{"formula": "cubic In2O3 (space group Ia-3) in which W replaces 3.12% of the In atoms (9.5×10²⁰ cm⁻³)", "case": "periodic array of neutral dopants, site beside 6 O, at the undoped r2SCAN lattice, site symmetry 2, no spin-orbit coupling", "xc": "TASK on r²SCAN geometries", "remark": "not checked against measurements; another form is close in energy, and other methods may prefer it", "mean energy of the minority-spin W d level in the conduction band (above the valence band edge) [eV]": 5.78, "bottom of the minority-spin W d level in the conduction band (above the valence band edge) [eV]": 5.28, "top of the minority-spin W d level in the conduction band (above the valence band edge) [eV]": 6.35, "minority-spin W d-level occupancy in the CB [%]": 0.0, "share on W of the minority-spin W d level in the conduction band [%]": 49}
{"formula": "In2O3 (Ia-3) with W on 6.25% of the In sites (1.9×10²¹ cm⁻³)", "case": "periodic array of neutral dopants, site beside 6 O, at the undoped r2SCAN lattice, site symmetry 2, no spin-orbit coupling", "xc": "HSE06 on r²SCAN geometries", "remark": "not checked against measurements; another form is close in energy, and other methods may prefer it", "mean energy of the minority-spin W d level in the conduction band (above the valence band edge) [eV]": 6.02, "bottom of the minority-spin W d level in the conduction band (above the valence band edge) [eV]": 5.67, "top of the minority-spin W d level in the conduction band (above the valence band edge) [eV]": 6.38, "minority-spin W d-level occupancy in the CB [%]": 0.0, "share on W of the minority-spin W d level in the conduction band [%]": 51}
{"formula": "InGaZnO4 (R3m) containing 1.4×10²¹ cm⁻³ of W_Zn defects (11.1% of Zn sites)", "case": "crystal with Ga and Zn in separate layers, periodic array of neutral dopants, at the undoped r2SCAN lattice, site symmetry m, no spin-orbit coupling", "xc": "LAK on r²SCAN geometries", "remark": "not checked against measurements", "mean energy of the minority-spin W d level in the conduction band (above the valence band edge) [eV]": 5.18, "bottom of the minority-spin W d level in the conduction band (above the valence band edge) [eV]": 4.89, "top of the minority-spin W d level in the conduction band (above the valence band edge) [eV]": 5.53, "minority-spin W d-level occupancy in the CB [%]": 0.0, "share on W of the minority-spin W d level in the conduction band [%]": 57}
{"formula": "W-substituted SnO2 (P42/mnm, 2.08% of the Sn sublattice, dopant concentration 5.7×10²⁰ cm⁻³)", "case": "periodic array of neutral dopants, at the undoped r2SCAN lattice, no spin-orbit coupling", "xc": "r²SCAN", "remark": "not checked against measurements", "mean energy of the minority-spin W d level in the conduction band (above the valence band edge) [eV]": 3.51, "bottom of the minority-spin W d level in the conduction band (above the valence band edge) [eV]": 3.21, "top of the minority-spin W d level in the conduction band (above the valence band edge) [eV]": 3.83, "minority-spin W d-level occupancy in the CB [%]": 0.0, "share on W of the minority-spin W d level in the conduction band [%]": 60}